First-principles data

Within DFT-HSE06, a random alloy of Sr3V0.25Ti1.75O7 in I4/mmm is found to have a calculated E_g of 2.6 eV.

In the lab, SrRuO3 (perovskite, Pnma) shows a work function of 5.2 eV. The (010) surface of SrRuO3 in C2221 (ending in half a plane of Sr2O2 over 2 O) was studied in DFT-r2SCAN, where its electron work function equals 3.0 eV.

Within r²SCAN with HSE06 band edges, interstitial H in Bi2(SO4)(TeO3)2 in C2/c (in the growth that favours it most) is found to have a defect formation energy at mid-gap of 0.39 eV.

a LaMg4Rh(101) slab in Pmma, #51 (La termination above Mg) was studied in DFT-r2SCAN, where its electron work function equals 3.0 eV.

The B–Mg complex (B_N–Mg_B) in hexagonal BN was studied in DFT-HSE06, where its E_bind (B_N⁰ + Mg_B⁺¹ -> (B_N–Mg_B)⁺¹, positive means attraction) equals 5.00 eV, its E_bind (B_N⁰ + Mg_B⁰ -> (B_N–Mg_B)⁰, positive means attraction) equals 3.34 eV and its E_bind (B_N⁰ + Mg_B⁻¹ -> (B_N–Mg_B)⁻¹, positive means attraction) equals 2.28 eV.

A neutral vacancy on the Zn sublattice in ZnGa4As4S in R3m, #160 (Zn-rich conditions) was studied in DFT-r2SCAN, where its E_f equals 2.3 eV.

Pb substituting for Bi in Bi2O2(SO4) in C2/c, #15 was studied in r²SCAN with HSE06 band edges, where its (+1/-1) transition level above the valence band equals 0.96 eV and its (+1/-1) transition level below the conduction band equals 3.08 eV.

Within r²SCAN+rVV10 with HSE06 band edges, O substituting for Te in RhGeTe3 in R-3, #148 (at the chemical potential limit most favorable to the defect) is found to have a defect formation energy at mid-gap of 2.98 eV.

Within DD-RSH-CAM, a vacancy on the As sublattice in RhSbAs in P21/c, #14 is found to have a (0/-1) acceptor level above the valence band of 0.00 eV and a (0/-1) acceptor level below the conduction band of 0.37 eV.

an ordered Ba0.5Sr0.5HfO3(001) slab in I-42m, #121 (BaSrO2 termination above Hf2O4, from the bulk band edges) was studied in DFT-r2SCAN, where its electron affinity equals -0.3 eV.

The Be–Cd complex (Be_In–Cd_In) in zinc-blende InP was studied in DFT-r2SCAN, where its E_bind (Be_In⁻¹ + Cd_In⁻¹ -> (Be_In–Cd_In)⁻², positive means attraction) equals -0.27 eV.

a 1T-LiTiS2(0001) slab (a half-occupied layer of Li termination above S) was studied in DFT-r2SCAN, where its electron work function equals 2.1 eV.

Within DFT-r2SCAN, BaSr2AlO4F in I4/mcm, #140 is found to have an Al–O nearest-neighbor distance of 1.78 Å, a Sr–O nearest-neighbor distance of 2.50 Å, a Sr–F nearest-neighbor distance of 2.57 Å and a Ba–F nearest-neighbor distance of 2.80 Å.

Within r²SCAN+rVV10, a Sb2Se(0001) slab in P-3m1, #164 (Sb termination above Sb and Se) is found to have a work of cleavage of 30.4 meV/Å^2 and an average surface stress (f_xx + f_yy)/2 (positive in tension) of 1.1 N/m.

Within r²SCAN with HSE06 band edges, S substituting for O in Li4UO5 in I4/m, #87 (Wyckoff position 8h (0.09, 0.71, 0)) is found to have a zero-phonon line energy E_ZPL for capture of an electron by the defect with charge +1 of 3.04 eV, a lattice relaxation energy for electron capture by the +1 charge state of 0.69 eV, an average vibrational quantum for electron capture by a centre of charge +1 of 65 meV, a lower bound on the electron–phonon coupling strength (Huang–Rhys S) for electron capture at defect charge +1 of 10.6, a classical ΔE_b for nonradiative electron capture at charge +1 of 2.01 eV and a photoluminescence peak energy for radiative recombination of a conduction-band electron with the defect in charge state +1 of 2.35 eV.

Ba vacancy in Ba2Ga6O11 in Pnnm (site 4g at 0.03 0.15 0, in the growth that favours it most) was studied in r²SCAN with HSE06 band edges (remark: further charges may be stable), where its defect formation energy at mid-gap equals 2.00 eV.

a SrNi2Sb2(101) slab in I4/mmm, #139 (Sb termination above Ni) was studied in DFT-r2SCAN, where its electron work function equals 4.5 eV.

Within DFT-HSE06, the S–S complex (S_O–S_O) in monoclinic HfO2 (remark: the host may rearrange around S_O–S_O(+8); S_O–S_O(+8) may not be converged; a level of S_O–S_O may be missing) is found to have an E_bind (S_O⁺⁴ + S_O⁺⁴ -> (S_O–S_O)⁺⁸, positive means attraction) of -1.54 eV.

Within DFT-r2SCAN, the (100) surface of BaAu2Sn2 in P4/nmm (ending in BaAu2Sn2 over BaAu2Sn2) is found to have an electron work function of 3.8 eV.

Within DFT-HSE06, the Al–Li complex (Al_Ga–Li_Ga) in wurtzite GaN in P63mc, #186 is found to have a (+1/0) donor level above the valence band of 0.04 eV, a (+1/0) donor level below the conduction band of 3.16 eV, a (0/-1) acceptor level above the valence band of 0.60 eV, a (0/-1) acceptor level below the conduction band of 2.60 eV, a (-1/-2) double acceptor level above the valence band of 1.16 eV and a (-1/-2) double acceptor level below the conduction band of 2.03 eV.

an ordered Mg0.25Zn0.75S(210) slab in P-43m, #215 (a half-occupied layer of Zn termination above a half-occupied layer of S, Zn (out of MgZn) and 2 S, from the bulk band edges) was studied in DFT-HSE06, where its VBM depth below vacuum equals 6.6 eV.

A dilute O solute on C's site in V6C5 in P3112 was studied in DFT-r2SCAN, where its dissolution enthalpy under solute-saturated conditions equals 1.02 eV and its volume change equals -0.3 Å³ per solute atom.

O vacancy in BiGaO3 in Pcca (site 4c at 0 0.36 0.25) was studied in DD-RSH-CAM (remark: further charges may be stable; The perfect crystal gains by a distortion that a defect or a carrier set off in another calculation, so it is probably unstable at 0 K, and these numbers are for the undistorted form), where its (+2/0) transition level above the valence band equals 3.51 eV and its (+2/0) transition level below the conduction band equals 0.36 eV.

Within r²SCAN+rVV10 with HSE06 band edges, a native Sb interstitial in Ba4TiSb4 in P42/nmc, #137 (remark: further charges may be stable) is found to have a (+3/+2) triple donor level above the valence band of 0.06 eV, a (+3/+2) triple donor level below the conduction band of 1.02 eV, a (+2/+1) double donor level above the valence band of 0.08 eV, a (+2/+1) double donor level below the conduction band of 1.01 eV, a (+1/0) donor level above the valence band of 0.54 eV and a (+1/0) donor level below the conduction band of 0.55 eV.